DFT results

## w-AlN, carbon–beryllium complex (CN–BeAl), charge -1, spin 1/2, about C3v symmetry, nucleus: Al with 4 N at 1.89 to 1.93 Å, 2.94 Å from the atom with the most spin
r²SCAN on HSE06 geometries results
²⁷Al quadrupolar coupling constant: 3.96 MHz
∫(ρ↑ − ρ↓) dV over the atom's Voronoi cell: 0.004 electrons